First-principles data

Within r²SCAN+D4, orthorhombic Y₃C in Immm is found to have a shear modulus of elasticity of 39 GPa and a Young's modulus of elasticity of 95 GPa. Within r²SCAN+U+rVV10, monoclinic Mn₂As₃O₆Cl in P2/c is found to have a shear modulus of elasticity of 15 GPa and a Young's modulus of elasticity of 39 GPa. Within r²SCAN+U, orthorhombic V₃BO₆ in Pnma is found to have a shear modulus of elasticity of 102 GPa and a Young's modulus of elasticity of 262 GPa. LaRh3Ge2 in P6/mmm was studied in r²SCAN+rVV10, where its shear modulus of elasticity equals 91 GPa and its Young's modulus of elasticity equals 231 GPa. RbLiZn2O3 in P42/mnm was studied in r2SCAN, where its shear modulus of elasticity equals 38 GPa and its Young's modulus of elasticity equals 98 GPa. Within r2SCAN, orthorhombic ZnInAlO₄ in Imma is found to have a shear modulus of elasticity of 83 GPa and a Young's modulus of elasticity of 216 GPa. orthorhombic V₃SiN in Cmcm was studied in r2SCAN, where its shear modulus of elasticity equals 120 GPa and its Young's modulus of elasticity equals 308 GPa. monoclinic Zn₂BeO₃ in Cc was studied in r2SCAN, where its shear modulus of elasticity equals 69 GPa and its Young's modulus of elasticity equals 181 GPa. Within r2SCAN, cubic Ti₃Zn₃O in Fd3̄m is found to have a shear modulus of elasticity of 96 GPa and a Young's modulus of elasticity of 236 GPa. tetragonal WRu₃Si₂ in P4/mmm was studied in r2SCAN, where its shear modulus of elasticity equals 143 GPa and its Young's modulus of elasticity equals 370 GPa. tetragonal HfVGe in P4/nmm was studied in PBEsol, where its shear modulus of elasticity equals 79 GPa and its Young's modulus of elasticity equals 205 GPa. Within r2SCAN, monoclinic MnVO₄ in C2/c is found to have a shear modulus of elasticity of 50 GPa and a Young's modulus of elasticity of 123 GPa. Within r2SCAN, cubic NiIr₇ in Fm3̄m is found to have a shear modulus of elasticity of 209 GPa and a Young's modulus of elasticity of 524 GPa. Within PBEsol, cubic Ta₃Cr₃N in Fd3̄m is found to have a shear modulus of elasticity of 128 GPa and a Young's modulus of elasticity of 334 GPa. monoclinic Tl₃BS₃ in P2₁/m was studied in r²SCAN+rVV10, where its shear modulus of elasticity equals 9 GPa and its Young's modulus of elasticity equals 23 GPa. rhombohedral TmBiO₃ in R3c was studied in r2SCAN, where its shear modulus of elasticity equals 31 GPa and its Young's modulus of elasticity equals 80 GPa. Within r2SCAN, rhombohedral Cu₂NiMn₃O₈ in R3̄m is found to have a shear modulus of elasticity of 65 GPa and a Young's modulus of elasticity of 174 GPa. Within PBEsol, murdochite-type Ni₆MnO₈ is found to have a shear modulus of elasticity of 72 GPa and a Young's modulus of elasticity of 191 GPa. Within r²SCAN+rVV10, monoclinic AgRhTe₄ in P2/m is found to have a shear modulus of elasticity of 26 GPa and a Young's modulus of elasticity of 65 GPa. orthorhombic LaPd₁₂B₆ in Cmc2₁ was studied in r2SCAN, where its shear modulus of elasticity equals 52 GPa and its Young's modulus of elasticity equals 140 GPa. Within r2SCAN, hexagonal AcHf₂N₃ in P6₃/mmc is found to have a shear modulus of elasticity of 134 GPa and a Young's modulus of elasticity of 324 GPa. Within r2SCAN, ZrCo2Si2 in I4/mmm is found to have a shear modulus of elasticity of 125 GPa and a Young's modulus of elasticity of 311 GPa. Within r2SCAN, ScZr3BN3 in Pm-3m is found to have a shear modulus of elasticity of 170 GPa and a Young's modulus of elasticity of 407 GPa. Within r2SCAN, orthorhombic YWB₄ in Pbam is found to have a shear modulus of elasticity of 206 GPa and a Young's modulus of elasticity of 475 GPa.